| formula | symmetry | functional | hole mass (harmonic mean over directions) [m_e] |
|---|---|---|---|
| WCrO₆ | Pm, #6 | LDA+U | 2.499 |